Calculated properties

Ti2Nd2O5Se2 [I4/mmm, #139] by HSE06 -> crystallographic density Dx 5.72 g/cc
dilithium telluride (Li2Te) [P-43m, #215] by HSE06 -> magnetic moment per atom 0.00 μB per atom
lead bromoiodide (PbIBr) [Pnma, #62] by r2SCAN+rVV10 (remark: without LO-TO splitting) -> maximum zone-center phonon frequency (no LO-TO splitting) 133 cm⁻¹
trirutile magnesium antimonate by r2SCAN, of the electrons alone, at long wavelengths -> linear birefringence 0.081, n 1.952 [lab value: refractive index = 1.885 (bystromite, at 589 nm)]
AcBaSb [I4/mmm, #139] by PBEsol -> electrical resistivity of a square nanowire 8 nm wide at 300 K 91.4 μΩ·cm
W2NaK3O8 [P-3m1, #164], element: O by r2SCAN, with a core hole -> mean O 1s core-level binding energy from core-hole calculations 528.11 eV, maximum O 1s BE difference between sites 0.23 eV
AlGaIn2P4 [Pc, #7] by a fit to the RPA's screening (on r2SCAN's bands) -> inverse screening radius 1.21 Å⁻¹
2H-NbTe2 [P63/mmc] by r2SCAN+rVV10, for the best-conducting or the mean polarisation -> ħω at interband Im ε = 1 (best-conducting or mean polarization) 0.57 eV, lowest plasmon energy ħω_p (highest-conductivity or averaged polarization) 18.42 eV
GaYGe [P3m1, #156] by r2SCAN -> magnetic moment per atom 0.00 μB per atom
Na3Sm2B3O9 [Cm, #8] by r2SCAN -> max. thickness-shear k² 29.8 %, highest e31,f of a substrate-clamped film 2.11 C/m2, maximum piezoelectric energy-harvesting FOM (e31,f)²/(ε_0ε_r) 19.9 GPa
diantimony triselenide (Sb2Se3) [P-3m1, #164] by HSE06 -> calculated direct band gap 0.80 eV, crystallographic density Dx 5.45 g/cc [lab value: Sb2Se3 (Pnma): smallest direct gap = 1.22 eV, density = 5.81 g/cm³ (300 K)]
TmPb2SbO6 [C2/c, #15] by r2SCAN -> volume 14.1 Å3/atom